DFT results

DFT-HSE06 predicts that Pb₇Se₆Te (R3m, #160) has an electron effective mass of 0.43 m0.